Calculated properties

crystal  symmetry  case  method  result
cubic BiPtNa2  F-43m  -  r2SCAN  magnetization M 0.0 Bohr magnetons per atom
Na2NiIO6  C2/c  -  r2SCAN+U  E_f -1.1 eV/atom
monoclinic ThRb2Br6  P21/c  -  r2SCAN+rVV10  volume per atom 37 Å³ per atom
monoclinic TbRb3I6  C2  -  r2SCAN+rVV10  E_f -1.6 eV/atom
Gd4O2N3H  R3m  -  r2SCAN  density 8.40 g/cm3; E_compound − E_competing phases 87 meV per atom; E_coh per atom 5.99 eV/atom
SrMgPd3Si  P-6m2  -  r2SCAN  density 6.82 g/cm3; E_coh per atom 4.11 eV/atom; N(E_F) 0.30 per eV per atom
trigonal Pb2Cu2Ca3As4  P-3m1  -  r2SCAN+rVV10  volume per atom 24 Å³ per atom
cubic ordered Ta0.5Nb0.5Re  Fm-3m  spin polarisation off  r2SCAN  density 16.55 g/cm3; E_coh per atom 7.80 eV/atom; N(E_F) 0.23 per eV per atom